Simulation summary

According to r²SCAN, Br interstitial migration in tungsten carbide (WC) (P-6m2, hexagonal) (stable configuration: substitutional Br on the C sublattice plus the ejected C atom) (remark: not checked against measurements; the small cell strains the interstitial, raising its energy; the small cell strains the saddle, raising its energy; a lower path may have been missed) has a 3D migration energy barrier E_m without zero-point correction of 6.50 eV and a ZPE-corrected migration barrier for 3D diffusion of 6.49 eV. At the r2SCAN+rVV10 level, a shorted capacitor of polar (Pca21) Hf0.5Zr0.5O2 (111) between Rh(111) electrodes (6 cation planes thick, ordered alloy, fcc Rh strained to fit the film, abrupt single-domain model, polarization counted from cubic fluorite, polarized from bottom to top, with one O vacancy just under cation plane 3 from the bottom (by its place in the cubic fluorite), on a site that is threefold in the bulk, one per 45 Å², neutral cell) (remark: not checked against measurements; the defect may be spread over several sites) shows an electrons transferred from defect to bottom-electrode atoms (Bader) of 0.80 and a defect-to-top-electrode electron transfer (Bader, electrode atoms only) of 0.06. According to r²SCAN, a free-standing 3.08 nm thick (100) film of TaN (Fm-3m) (14 atomic layers, 300 K, current along [011], by projection on atomic spheres) (remark: partly reconstructed from the ideal cut) has a relative contribution of atomic layer 7 from the top (tantalum and nitrogen) to the ballistic conductance of 7.3 %. According to r²SCAN, an In atom (neighbours O at 2.10, 2.11, 2.20 and 2.21 Å; H at 1.82 Å; nearest metal In at 3.24 Å; 1.82 Å from the defect) at an O vacancy with one H 3.9 Å away (charge +1; as H on metal; the missing O was bonded to 1 In and 3 Zn; the metals nearest to the vacant site are Zn at 2.0 Å, Zn at 2.1 Å, Zn at 2.4 Å, In at 2.5 Å and In at 3.0 Å) in a-In–Ga–Zn–O with cation ratio In:Ga:Zn = 3:1:1 (remark: such values missed their lab check, which had only other elements; a learned potential made the glass) has a ¹¹⁵In C_Q of -118 MHz and a η (EFG) of 0.70. According to HSE06-D3//r2SCAN+rVV10, HNMe2 adsorbed on bare tetragonal SrTiO3(001), TiO2-ended (coverage 0.83 per nm², intact) (remark: the real surface's reconstruction is left out) has an adsorption energy E_ads (negative = exothermic) of -1.62 eV. At the PBE0-D3(BJ)//ωB97X-D3(BJ) level, the gas-phase dissociative ionization e⁻ + LaCl2(OtBu) → LaCl2⁺ + OtBu + 2 e⁻ (remark: not checked against measurements) shows a thermodynamic energy threshold E_thr at 0 K of 10.84 eV. At the DD-PBE0 on HSE06 geometries level, Pt on Si's site in 3C-SiC (F-43m) (3C polytype, charge +1, spin 1/2, about C1 symmetry, nucleus: Si with 4 C at 1.88 Å, 3.15 Å from the atom with the most spin) (remark: the isotropic part lacks core polarization) shows an isotropic hyperfine constant a(²⁹Si) of -12.2 MHz and an axial component b of the ²⁹Si hyperfine tensor (A∥ = a + 2b) of -1.42 MHz. According to r2SCAN+rVV10, the reaction Al-O + H2S → Al-SH + H-O of one molecule with one Al-O bond in non-crystalline LaAlO₃ (at one 1.73 Å bond picked for a low transition state, with the attacked Al bonded to 4 O, and the leaving O to 2 Al and 1 La at angles of 114° and 138° to the bond, at the transition state) (remark: a learned potential made the glass; other bonds change too; the attacked bond doesn't fully break) has a Bader charge on the attacked Al atom of 2.49 e, a Bader charge of the leaving oxygen of -1.61 e, a Bader charge of the molecule-derived S of -0.10 e and a Bader charge on the transferred H atom of 0.09 e. According to harmonic transition-state theory on RPBE//rev-vdW-DF2, the elementary step SiH₃Cl* → SiH₃* + Cl* on δ-phase Ni₂Si(100) in the b < a < c axis setting (Ni termination) with Si pre-adsorbed at 13.4 per nm² (A = 1.05 nm²) (remark: the reactant is unbound in this method, so this means little) has a log10 of the forward rate constant in s⁻¹ at 200 °C of 4.8, a log10 of the forward rate constant in s⁻¹ at 300 °C of 6.0 and a log10 of the forward rate constant in s⁻¹ at 400 °C of 6.9. According to HSE06 on r2SCAN geometries, an O atom (bonded to 3 In; 3.18 Å from the defect) at interstitial H (charge +1; as a hydroxyl; nearest metals In at 2.6 Å, In at 2.8 Å, In at 2.9 Å, In at 2.9 Å and In at 3.1 Å) in amorphous In-Zn mixed oxide with a molar In-to-Zn ratio of 5:1 (remark: such values missed their lab check; a learned potential made the glass) has a ¹⁷O NMR quadrupolar coupling parameter C_Q of 5.31 MHz. According to one-shot HSE06 on r2SCAN+rVV10 orbitals and geometries, a free-standing (111) film of 6 cation layers cut from polar orthorhombic (Pca21) HfO2 (polar axis c, with 1 × (OH⁻ added on the positive face and H⁺ added on the negative face), doped with 2 La for Hf and 1 O vacancy per 45 Å² cell, dopants in the outermost cation layer at the polarization's positive face) (remark: not checked against measurements) has an energy to incorporate lanthanum from hexagonal La₂O₃ while expelling monoclinic HfO₂ of -1.118 eV per La. According to HSE06 on r2SCAN geometries, an O atom (bonded to 3 In; 2.75 Å from the defect) at an O vacancy holding one H (charge +1; as H on metal; the missing O was bonded to 4 In; nearest metals In at 2.0 Å, In at 2.2 Å, In at 2.2 Å, In at 2.3 Å and Ga at 3.3 Å) in a-In–Ga–Zn–O with cation ratio In:Ga:Zn = 3:2:1 (remark: such values missed their lab check; a learned potential made the glass) has a ¹⁷O NMR quadrupolar coupling parameter C_Q of 6.56 MHz. At the r2SCAN+rVV10 level, a single titanium adatom on a bare ZrN(100) surface (remark: this method missed its lab check on barriers; the program warned about an electronic state) shows a ΔE_hop, easy direction of 1.128 eV. According to r²SCAN, a Ga atom (bonded to 4 O; 3.87 Å from the defect) at an O vacancy with one H 4.3 Å away (charge +1; as H on metal; the missing O was bonded to 3 Ga and 1 Zn; the metals nearest to the vacant site are Ga at 2.1 Å, Zn at 2.2 Å, Ga at 2.4 Å, Ga at 2.5 Å and Ga at 3.1 Å) in a-InGaZnO₄ (low density, 5.53 g/cc) (remark: not checked against measurements; a learned potential made the glass; the structure isn't a minimum in HSE06; without the cell's charged background, about 0.2 eV higher per unit of positive charge; with the core hole its sign may differ) has a Ga 1s binding energy shift in the initial-state approximation, relative to the Ga mean in the pristine film of 0.31 eV and a ΔE_B(Ga 1s, initial state) with respect to the same site in the defect-free cell of 0.13 eV. At the r²SCAN level, the Ga-Pt pair (Ga_Si–Pt_Si) in diamond cubic silicon (Fd-3m, cubic) (most stable geometry for each charge state) shows a lowest eigenvalue of the elastic dipole tensor in charge state 0 (positive for lattice expansion) of -2.5 eV, an intermediate principal elastic dipole component, charge 0 (sign convention: positive = expansive) of -1.1 eV and an elastic dipole tensor, max. principal value (q = 0, > 0 for expansion) of 7.0 eV. According to HSE06, C on N's site next to Ge on Al's site in wurtzite AlN (P63mc) (charge -1, spin 1/2, about Cs symmetry, nucleus: N with 3 Al at 1.85 to 1.87 Å and 1 Ge at 2.02 Å, 2.02 Å from the atom with the most spin, mean of 2 alike) (remark: this charge is never the stable one) has a N_p↑ − N_p↓ in the atom's PAW sphere of 0.081 electrons. According to DD-PBE0 on HSE06 geometries, the Si-O pair (Si_La–Oᵢ) in A-lanthanum oxide (charge +2, spin 1/2, about Cs symmetry, nucleus: La with 7 O at 2.34 to 2.77 Å, 4.77 Å from the atom with the most spin) (remark: the isotropic part lacks core polarization) has an A_iso(¹³⁹La) of 4.48 MHz and an anisotropic ¹³⁹La hyperfine coupling constant b (A∥ = a + 2b) of 0.79 MHz. According to transition-state theory on r2SCAN+rVV10, a single Ag adatom on 3% biaxially tensile-strained Cu(111) (remark: not checked against measurements; only a scale, as the barrier is under 3 kT) has an adatom hop rate per path along the easy diffusion direction at 25 °C of 1.8e+11 s⁻¹, an adatom hop rate per path along the easy diffusion direction at 100 °C of 2.7e+11 s⁻¹, an adatom hop rate per path along the easy diffusion direction at 250 °C of 4.2e+11 s⁻¹ and an adatom hop rate per path along the easy diffusion direction at 400 °C of 5.5e+11 s⁻¹. At the ωB97M-V/SMD//B3LYP-D4 level, the splitting of the Nb–N bond of NbO(OH)₂-NHNbO(OH)₂ (a molecular model of the oxidised surface of niobium nitride) on reaction with H₃PO₄ in water (extra explicit waters: 3, etchant: 1 M, path: new group binds to the metal first) (remark: this method missed its lab check; the change with temperature is unreliable; the metal has fewer neighbors than in many solids, so may react far more easily than its film; the metal may hold too few waters; ωB97M-V's barriers on metals are below measured ones; forms with a further bridge, which can be much lower, were left out) shows a Δ‡G at 80 °C (greatest increase from the reactants or any preceding local minimum) of 29.0 kJ mol⁻¹, a log10 of the Eyring rate constant per bond (s⁻¹) at 80 °C and 1 M etchant of 8.6, a Δ‡G at 160 °C (greatest increase from the reactants or any preceding local minimum) of 29.2 kJ mol⁻¹ and a log10 of the Eyring rate constant per bond (s⁻¹) at 160 °C and 1 M etchant of 9.4. At the r2SCAN with HSE06 band edges level, substitutional C on the Sn site (C_Sn) in inverse spinel zinc orthostannate (P4₁22, tetragonal) (each chemical potential set to the energy per atom of the pure element) (remark: not checked against measurements) shows a defect formation energy with E_F halfway between the VBM and CBM of 3.65 eV and a stable charge state q at midgap E_F of 0.00 e. At the rev-vdW-DF2 on r2SCAN+rVV10 geometries level, one Se atom on free-standing graphene with a single C vacancy whose 3 rim atoms are replaced by N (at the saddle point for passage through the sheet) (remark: bonds of the sheet break open) shows a total magnetization of 1 μ_B. According to r2SCAN with HSE06 band edges, a Fe interstitial (Feᵢ) in zinc-blende cadmium sulfide (remark: a lower state may be missing; less sure for a partly filled d or f shell; an unsure finite-size correction) has a (+2/+3) defect level above the top of the valence band of 0.34 eV and a (+2/+3) defect level below the bottom of the conduction band of 1.77 eV. At the HSE06 on r2SCAN geometries level, an O atom (bonded to 3 In and 1 Ga; 3.44 Å from the defect) at an O vacancy (charge 0; the missing O was bonded to 1 In, 1 Ga and 1 Zn; nearest metals Ga at 1.6 Å, In at 1.6 Å, Zn at 2.0 Å, In at 3.3 Å and Zn at 3.4 Å) in a-In–Ga–Zn–O with cation ratio In:Ga:Zn = 2:1:2 (remark: such values missed their lab check; a learned potential made the glass) shows a ¹⁷O NMR quadrupolar coupling parameter C_Q of 2.57 MHz. At the r2SCAN+rVV10 level, a gain peak (mostly the O-H stretch of hydrogen-bonded OH bonded to Si) in the infrared difference spectrum (after less before, reacting groups only, field normal to the surface, 20 cm-1 line width) of the step Hf-O-H* + SiMe3(NMe2) → Hf-O-SiMe3* + HNMe2 (earlier: HfCl4 binds at O-H and loses Cl as HCl, then H2O replaces the grafted group's Cl with OH, releasing HCl (three times)) on alpha-cristobalite SiO₂ (101) surface carrying 4.9 × 10¹⁴ single silanols/cm² (simulation cell of 1.6 nm²) (remark: such values missed their lab check in r2SCAN+rVV10; the product may have lower forms) shows a harmonic vibrational frequency of 3429 1/cm. At the rev-vdW-DF2 level, an individual V atom on an uncovered GaN(10-10) substrate (remark: the same calculation in r2SCAN+rVV10 missed its lab check on barriers; the adatom is metastable, as it's lower once it enters or rearranges the surface; assumes that the spin changes freely along the path; functionals disagree on its spin) shows a ΔE_hop, easy direction of 0.809 eV and a ΔE_hop, second easiest direction of 2.488 eV. According to B2GP-PLYP-D3(BJ)//ωB97X-D3(BJ), the gas-phase dissociative ionization e⁻ + Mn(CF3)(CO)4 → Mn(CF3)(CO)3⁺ (rearranged) + CO + 2 e⁻ (remark: not checked against measurements; a ground state's spin is unsure) has a thermodynamic energy threshold E_thr at 0 K of 9.70 eV. According to r2SCAN molecular dynamics, the recoil ejection of Cl from the surface of initially clean Al(100) with 0.8 Cl atoms added per nm² (outward normal impulse on an outermost chlorine atom bound to the surface via 2 aluminum neighbors, recoil energy 3.972 eV, one trajectory in a 1.27 nm² simulation cell at 0 K) (remark: the fragment may still share charge with the slab where its flight was stopped) has a local magnetic moment in the atomic spheres of the Cl at 12.98 fs of 0.00 μ_B, a local magnetic moment in the atomic spheres of the Cl at 23.96 fs of 0.00 μ_B, a local magnetic moment in the atomic spheres of the Cl at 39.03 fs of 0.00 μ_B, a local magnetic moment in the atomic spheres of the Cl at 53.56 fs of 0.00 μ_B, a local magnetic moment in the atomic spheres of the Cl at 73.72 fs of 0.00 μ_B and a local magnetic moment in the atomic spheres of the Cl at 96.52 fs of 0.31 μ_B. According to r2SCAN ΔSCF, an In atom (neighbours O at 2.08, 2.11, 2.27, 2.28, 2.28 and 2.39 Å; nearest metal Zn at 3.12 Å; 3.11 Å from the defect) at interstitial H (charge +1; as a hydroxyl; nearest metals Zn at 2.5 Å, In at 2.6 Å, In at 2.6 Å, In at 2.7 Å and In at 3.1 Å) in amorphous In-Zn mixed oxide with a molar In-to-Zn ratio of 1:1 (remark: not checked against measurements; a learned potential made the glass; includes a lasting rearrangement of the glass; without the cell's charged background, about 0.2 eV higher per unit of positive charge) has a ΔE_B(In 3d) with respect to the pristine-film In average of 0.28 eV. At the r2SCAN+rVV10//rev-vdW-DF2 level, the reaction Co(tmeda)Cl2* → CoCl2* + tmeda* on Si-terminated CoSi2(111) precovered with 2.7 N(CH3)2 per nm² (1.49 nm² cell, tmeda: tetramethylethylenediamine) (remark: the same calculation in rev-vdW-DF2 missed its lab check on clean surfaces' barriers; a bond is so stretched that an adsorbate may be little more than its pieces; includes a transfer of charge that depends on the cell, and is probably overstated; DFT didn't follow the whole path; further bonds break past the saddle) shows a transition-state energy relative to the adsorbed reactant of 1.41 eV. According to HSE06 on r2SCAN+rVV10 geometries, Hf₀.₅Zr₀.₅O₂ in the polar orthorhombic phase (space group Pca2_1, No. 29) with uncompensated V_O on 3.12% of O sites (polar-phase (111) in-plane lattice, ε_∥ = +2%, this phase in its lowest-energy epitaxial orientation, single quasirandom Hf₁₆Zr₁₆O₆₂ supercell) (remark: not checked against measurements) has a calculated E_gap (counting any defect levels) of 2.26 eV. According to ωB97M-V/C-PCM//B3LYP-D4, the rupture of the Si–N linkage of Si(OH)F₂-NHSiH₃, a molecular model of silicon nitride, by HF together with H₃PO₄ in aqueous medium (associative mechanism, not the lowest pathway located, 3 additional explicit waters, preformed etchant complex at 1 mol/L) (remark: this method missed its lab check; rough, as a constrained structure stands in for a saddle; ωB97M-V's Si-N barriers are far below those from measured etch rates) has a Δ‡G at 25 °C (greatest increase from the reactants or any preceding local minimum) of 53.3 kJ mol⁻¹. According to ωB97M-V/SMD//B3LYP-D4, the aqueous cleavage of the Si-N bond of SiCl(OH)2-NHSiH3 (a cluster model of nitride with leftover Cl) by F⁻ with NH4⁺ (reactants plus 3 explicit H2O, preformed etchant complex conc. 1 M, associative mechanism) (remark: this method missed its lab check) has an electronic energy ΔE of the third reaction intermediate (adduct) measured from the separated reactants of -57.4 kJ mol⁻¹, an electronic energy of TS4 (Si–N bond cleavage) relative to the separated reactants of -45.1 kJ mol⁻¹ and an E_elec(PC) rel. to isolated reactants of -73.9 kJ mol⁻¹.